rVV10 run on Hf2ZrS2Te3Se (Cm, monoclinic) finished: density of states within about 0.4 eV of the Fermi level = 0.223 states/eV per atom, energy of mixing from Hf2ZrS2Se4 and Hf2ZrS2Te4 in the C2/m structure = -0.398 meV/atom